DFT results

Task: estimate the HSE06 + Boltzmann transport with a constant relaxation time result for 9R lithium (R-3m) (r2SCAN-relaxed structure) (remark: the same calculation in r2SCAN missed its lab check on Hall coefficients for a constant mean free path).
Answer: ordinary weak-field Hall coefficient at 295 K (negative if electron-like) (field along a) -1.33 ×10⁻¹⁰ m³/C, ordinary weak-field Hall coefficient at 295 K (negative if electron-like) (field along c) -1.18 ×10⁻¹⁰ m³/C and ordinary weak-field Hall coefficient at 295 K (negative if electron-like) (averaged over directions) -1.28 ×10⁻¹⁰ m³/C

Q: What does HSE06 + Boltzmann transport with a constant mean free path give for Y₂Al₃Si₂ (C2/m) (relaxed using the r2SCAN functional, b the shortest axis and a the longest) (remark: the same calculation in r2SCAN missed its lab check)?
A: The ordinary weak-field Hall coefficient at 295 K (negative if electron-like) (averaged over directions) is 5.07 ×10⁻¹⁰ m³/C.